Simulation summary

| compound | space group | system | theory | remark | E$_{surf}$ [J m⁻²] |
|---|---|---|---|---|---|
| CuPt-ordered Ga$_{2}$PAs(11$\bar{2}$0) slab | - | 6.0 Å film | DFT-PBE | - | 0.68 |
| anti-rutile dititanium nitride(001) slab | - | 4.5 Å film | DFT-r2SCAN | doubtful: it includes the strain energy of another functional's geometry | 2.86 |
| TiCoSi(100) slab | Pnma | 9.2 Å film | DFT-r2SCAN | doubtful: it includes the strain energy of another functional's geometry | 2.78 |
| In$_{2}$AlAs$_{2}$Sb(010) slab | Imm2 | 4.3 Å film | DFT-r2SCAN | - | 0.49 |